Calculated properties

| Formula | Space group | Functional | Volume [Å³/atom] |
|---|---|---|---|
| TcCs2I4Cl2 | I4/mmm | r2SCAN+rVV10 | 37.9 |
| BaHfF6 | P-31c | HSE06 | 23.8 |
| Cs2PbSn | Cmm2 | r²SCAN | 53.0 |
| Ti2Mg2C | P-3m1 | r²SCAN | 16.7 |